Simulation summary

Calculations on PbHgSSe [Pmm2] (at 3 GPa) with GGA-PBEsol yield a cell parameter a of 4.082 Å, a b of 5.606 Å, a unit-cell parameter c of 4.083 Å, a ρ of 9.220 g/cm^3, an average distance from each atom to its closest neighbor of 2.803 Å and a shortest Pb–neighbor distance in the first coordination shell of 2.803 Å. With GGA-PBEsol, we obtain for Co2Pt3Ni [C2/m] a cell parameter a of 13.71 Å, a b of 2.667 Å, a unit-cell parameter c of 4.496 Å, a ρ of 16.16 g/cm^3, an average distance from each atom to its closest neighbor of 2.582 Å and a conventional unit cell angle β of 107.8 deg. Calculations on HfZrTi2O8 [Amm2] with GGA-PBEsol yield a cell parameter a of 3.477 Å, a b of 6.949 Å, a unit-cell parameter c of 10.27 Å, a ρ of 6.601 g/cm^3 and an average distance from each atom to its closest neighbor of 1.980 Å. Calculations on LuNi3Al2 [P6/mmm] with GGA-PBE yield a cell parameter a of 5.160 Å and a unit-cell parameter c of 3.788 Å.